Simulation summary

| compound | case | theory | remark | result |
|---|---|---|---|---|
| nonpolar o-phase (Pbcn) Hf0.5Zr0.5O2 (010) film with 6 layers of metal ions and vacuum on both sides | indexed using lattice parameters 4.9, 5.7 and 5.2 Å, alternating planes of hafnium and zirconium, uptake of 2 H2O per 26 Å² cell on each face | HSE06 on r2SCAN+rVV10 geometries | not checked against measurements; it may have no barrier to the lower form; sensitive to the arrangement of H; only metastable; the k-mesh can miss a band edge | electron affinity χ referenced to the bulk CBM on the side with the higher vacuum level 1.31 eV; electron affinity (EA) based on the bulk conduction band edge, on the side where the vacuum level is lower 0.73 eV |
| a free-standing (100) film of 6 cation layers cut from polar orthorhombic (Pca21) HfO2 | polar axis c, 1×2 cell, bare | HSE06 on r2SCAN+rVV10 geometries | not checked against measurements; the k-mesh can miss a band edge | depth of the bulk conduction band minimum below the mean vacuum level of the two faces 2.63 eV |
| free-standing (100) slab of monoclinic (P21/c) ZrO2 with 2 cation layers | pristine surface | one-shot HSE06 on r2SCAN+rVV10 orbitals and geometries | not checked against measurements; the k-mesh can miss a band edge | depth of the bulk conduction band minimum below the mean vacuum level of the two faces 2.92 eV |
| unsupported 2-cation-layer slab model of the brookite TiO2 (210) surface | indices in the a, b, c = 9.2, 5.4, 5.1 Å setting, adsorbate-free | one-shot HSE06 on r2SCAN+rVV10 orbitals and geometries | not checked against measurements; one-shot gaps come out too wide in this compound; the k-mesh can miss a band edge | depth of the bulk conduction band minimum below the mean vacuum level of the two faces 3.74 eV |
| unsupported 5-cation-layer slab model of the (0001) surface of α-Ga2O3 (corundum, R-3c) | indices in the a, b, c = 5.0, 5.0, 13.4 Å setting, adsorbate-free | one-shot HSE06 on r2SCAN+rVV10 orbitals and geometries | not checked against measurements; the k-mesh can miss a band edge | depth of the bulk conduction band minimum below the mean vacuum level of the two faces 3.44 eV |
| freestanding (10-10)-oriented film of wurtzite AlN (P63mc, 6 cation layers thick) | pristine surface | HSE06 on r2SCAN+rVV10 geometries | not checked against measurements; the k-mesh can miss a band edge | depth of the bulk conduction band minimum below the mean vacuum level of the two faces 1.04 eV |